Simulation summary

| crystal | symmetry | case | method | remark | result |
|---|---|---|---|---|---|
| β-Si3N4 | P63/m | Sb on N's site, on the N site with 3 Si neighbours at a mean 1.74 Å, net spin 1 μB at charge -3 and 0 μB at charge -4 | HISS | it has rearranged away from the named sites; one charge is never the lowest (negative U); an unsure charge correction; this method missed its lab check | (4−/3−) level relative to the valence band maximum 5.73 eV; (4−/3−) level's depth below the conduction band minimum 0.90 eV |
| alpha-quartz SiO2 | P3221 | P on O's site, net spin 2 μB at charge +1 and 1 μB at charge 0 | DD-r²SCAN | the spin is unsure | (0/+) level relative to the valence band maximum 3.97 eV; donor ionization energy (0/+) 6.61 eV |
| Hf substitutional at the W site of freestanding single-layer 2H-WSe2 | - | - | rev-vdW-DF2 | such values missed their lab check | (0/+) level relative to the valence band maximum -0.22 eV; donor ionization energy (0/+) 1.82 eV; vacuum-aligned ε(+1/0) -5.53 eV; acceptor ionization energy (−/0) 0.53 eV; (−/0) level's depth below the conduction band minimum 1.07 eV; vacuum-aligned ε(0/-1) -4.78 eV |
| In3AlAs4 | P-43m, No. 215 | C interstitial (C_i), alloy with an ordered atomic arrangement | HSE06 | a lower state may be missing; spin-orbit coupling matters here, and is left out; this method missed its lab check | (0/+) level relative to the valence band maximum 0.78 eV; donor ionization energy (0/+) 0.26 eV |